When an O atom (bonded to 2 In and 2 Zn; 3.59 Å from the defect) at interstitial H (charge +1; as a hydroxyl; nearest metals Zn at 2.4 Å, In at 2.6 Å, In at 2.8 Å, In at 2.8 Å and In at 3.4 Å) in a-InZnO (In:Zn = 2:1) is calculated with LAK on r²SCAN geometries (remark: such values missed their lab check; a learned potential made the glass; includes a lasting rearrangement of the glass), the ¹⁷O quadrupole coupling C_Q (eQV_zz/h) is -2.34 MHz.
We ran r²SCAN on an O atom (bonded to 2 In and 2 Zn; to 2 In and 1 Zn without the defect; 2.56 Å from the defect) at an O vacancy holding one H (charge -1; as H on metal; the missing O was bonded to 2 In and 2 Zn; nearest metals Zn at 1.7 Å, Zn at 2.0 Å, In at 2.1 Å, In at 2.1 Å and In at 3.1 Å) in amorphous In-Ga-Zn-O (In:Ga:Zn = 1:1:2) (remark: such values missed their lab check; a learned potential made the glass; it may ionize in a larger cell; metals trap two of the electrons, and in HSE06 such forms are almost never as stable as charge +1) and found that its ¹⁷O quadrupole coupling C_Q (eQV_zz/h) is -1.82 MHz and its quadrupolar asymmetry is 0.59.
We ran HSE06 on r²SCAN geometries on an O atom (bonded to 4 Zn; to 1 Ga and 3 Zn without the defect; 3.79 Å from the defect) at interstitial H (charge +1; as a hydroxyl; nearest metals Zn at 2.5 Å, Zn at 2.6 Å, In at 2.8 Å, In at 2.8 Å and In at 3.2 Å) in amorphous In-Ga-Zn-O (In:Ga:Zn = 2:1:2) (remark: such values missed their lab check; a learned potential made the glass; includes a lasting rearrangement of the glass) and found that its ¹⁷O quadrupole coupling C_Q (eQV_zz/h) is 1.79 MHz.
When an O atom (bonded to 1 In and 2 Ga at 1.84 to 2.40 Å) in a-InGaO (In:Ga = 1:5) (quenched structure 4, no defects) is calculated with r²SCAN with semicore states (remark: such values missed their lab check; a learned potential made the glass), the ¹⁷O quadrupole coupling C_Q (eQV_zz/h) is 5.09 MHz.